According to r²SCAN, a (001) slab of calcium monoaluminate (CaAl2O4) in P21 has a surface energy per unit area of 1.39 J m⁻². According to HSE06, with the vacuum from r²SCAN+rVV10, the (010) Sn4(CO3)Br6·H2O surface in P21/m has a HSE06 electron affinity of the most stable surface of 3.36 eV. At the HSE06 level, bismuthyl nitrate (BiO(NO3)) in Aem2 shows a theoretical minimum direct band gap of 4.42 eV. At the r²SCAN level, A-site-ordered spinel CuInCr4S8 shows a density ρ of 4.18 g/cm3, an energy above the lowest-energy combination of other phases of -42 meV per atom and an E_coh of 4.11 eV per atom. According to evGW0 from r²SCAN, NaBiTe2 in R-3m has a lowest direct quasiparticle bandgap at the evGW₀ level of 2.05 eV. At the HSE06 level, ZrBe8Si7As4P12 in P1 shows a theoretical band-gap energy (incl. SOC) of 1.71 eV, a density ρ of 3.05 g/cm3 and an energy above the lowest-energy combination of other phases of 85 meV per atom. According to HSE06 without dispersion (on r²SCAN+rVV10's structures), VSe2 in P63/mmc (scheme: MBD-FI, parts: layers) has a HSE06 exfoliation energy without dispersion correction of -4.5 meV/Å². According to r²SCAN+rVV10, Lu3PdAl3Ge2 in P-62m has an E_f of -0.86 eV per atom.